| formula | space group | case | functional | remark | result |
|---|---|---|---|---|---|
| NbO2 | - | sheet, -0.8% uniaxial strain along a shortest lattice vector | r2SCAN | doubtful: the cells may differ in a second way, such as a distortion that only some of them made, so their differences needn't come from the stated change | DOS near EF (about ±0.2 eV) 0.466 states/eV per atom; E(ε) − E(0) -6.687 meV/atom; σ2D (uniaxial, tensile positive) 0.098 N/m |
| HgAl2CSi | P3m1 | at 3 GPa | rSCAN | doubtful | DOS near EF (about ±0.2 eV) 0.303 states/eV per atom |
| LuNi2Si2 | I4/mmm, tetragonal | biaxially strained by -3% in the (001) plane | r2SCAN | - | DOS near EF (about ±0.2 eV) 0.687 states/eV per atom; E(ε) − E(0) 18.66 meV/atom; avg. in-plane stress (+ = tension) -6.750 GPa |
| TaSnS4 | - | 2D slab, -0.75% in-plane uniaxial strain perpendicular to the shortest lattice vector | PBEsol | - | DOS near EF (about ±0.2 eV) 0.421 states/eV per atom; E(ε) − E(0) 0.556 meV/atom; σ2D (uniaxial, tensile positive) -0.571 N/m |
| CoRu2Ni | P3m1, trigonal | - | r2SCAN | - | DOS near EF (about ±0.2 eV) 0.954 states/eV per atom; Fermi-surface average of vF 3.553 10⁵ m/s; spin polarization ratio near the Fermi energy -23.49 %; largest on-site spin moment 1.831 μ_B |
| PdFeGaAl | P4mm, tetragonal | - | PBE | doubtful | DOS near EF (about ±0.2 eV) 0.269 states/eV per atom |
| B2 ScAl | Pm-3m | -1% biaxial strain in the (001) plane | PBEsol | - | DOS near EF (about ±0.2 eV) 0.407 states/eV per atom; Fermi-surface average of vF 4.476 10⁵ m/s; E(ε) − E(0) 0.718 meV/atom; avg. in-plane stress (+ = tension) -0.592 GPa |
| FeB-type TiSi | Pnma, orthorhombic | - | PBE+rVV10L | - | DOS near EF (about ±0.2 eV) 0.309 states/eV per atom |
| MnFePd3Ni3 | Amm2, orthorhombic | biaxially strained by +3% in the (001) plane | r2SCAN | - | DOS near EF (about ±0.2 eV) 0.566 states/eV per atom; spin polarization ratio near the Fermi energy -51.86 %; largest on-site spin moment 3.944 μ_B |
| ZrTaGe2 | Pmm2, orthorhombic | - | r2SCAN | - | DOS near EF (about ±0.2 eV) 0.407 states/eV per atom |
| AuPb2 | I4/mcm | - | LDA | - | DOS near EF (about ±0.2 eV) 0.385 states/eV per atom |
| TaMoSe2Te2 | P-6m2 | +3.6% biaxial strain in the (0001) plane | WC | - | DOS near EF (about ±0.2 eV) 0.595 states/eV per atom |
| BC2O | Pmm2, orthorhombic | constrained to the BC2N lattice | MS2 | - | DOS near EF (about ±0.2 eV) 0.188 states/eV per atom; Fermi-surface average of vF 6.312 10⁵ m/s |
| Cu2FeSnSe4 | I-42m, tetragonal | - | PBEsol | - | DOS near EF (about ±0.2 eV) 0.455 states/eV per atom; spin polarization ratio near the Fermi energy -44.62 %; largest on-site spin moment 2.981 μ_B |
| LaMnZn2 | P4/mmm, tetragonal | - | WC | - | DOS near EF (about ±0.2 eV) 0.774 states/eV per atom; Fermi-surface average of vF 3.724 10⁵ m/s; spin polarization ratio near the Fermi energy -13.60 %; largest on-site spin moment 3.425 μ_B |
| Ta2CrC3 | Immm | +2% biaxial strain in the (001) plane, other dimensions held | PBEsol | - | DOS near EF (about ±0.2 eV) 0.347 states/eV per atom; spin polarization ratio near the Fermi energy 12.98 %; largest on-site spin moment 2.150 μ_B; E(ε) − E(0) 18.42 meV/atom; avg. in-plane stress (+ = tension) 13.86 GPa |